First-principles data

| Crystal | System | Functional | Remark | Theoretical intrinsic coercivity from the steepest slope of the polarization-reversal path, forward [MV/cm] | Intrinsic E<sub>c</sub> from the steepest slope of the path (backward) [MV/cm] |
|---|---|---|---|---|---|
| polar orthorhombic (Pca21) Hf0.5Zr0.5O2 with Ca on 3.12% of the cation sites and Ta on 6.25% of the cation sites | stress-free, one quasi-random Zr15Hf14Ta2CaO64 cell, uniform polarization reversal through the tetragonal structure | r2SCAN | the same calculation in r2SCAN+rVV10 missed its lab check; real films switch at far lower fields | 12.3 | 12.6 |
| gallium-doped Hf<sub>0.75</sub>Zr<sub>0.25</sub>O<sub>2</sub> in the polar Pca2_1 phase, Ga on 6.25% of cation sites with compensating V_O on 1.56% of O sites | stress-free, one Hf<sub>23</sub>Zr<sub>7</sub>Ga<sub>2</sub>O<sub>63</sub> SQS, homogeneous ferroelectric reversal along the tetragonal-mediated path | LDA | the same calculation in r2SCAN+rVV10 missed its lab check; the tetragonal structure is distorted; real films switch at far lower fields | 9.7 | 7.0 |
| ZrO<sub>2</sub>:N,Cl in the polar Pca21 orthorhombic phase, 3.12% N and 3.12% Cl anion-site substitution | zero stress, Zr<sub>32</sub>O<sub>60</sub>N<sub>2</sub>Cl<sub>2</sub> supercell, homogeneous polarization switching via the tetragonal phase | LDA | the same calculation in r2SCAN+rVV10 missed its lab check; real films switch at far lower fields | 11.0 | 10.0 |
| wurtzite AlN with Ti on 8.33% of the cation sites and C on 8.33% of the anion sites | zero pressure, single Al<sub>44</sub>Ti<sub>4</sub>C<sub>4</sub>N<sub>44</sub> SQS realization, uniform (no nucleation or domain walls) switching through the layered hexagonal structure | r2SCAN+rVV10 | this method missed its lab check; real films switch at far lower fields | 24.1 | 22.8 |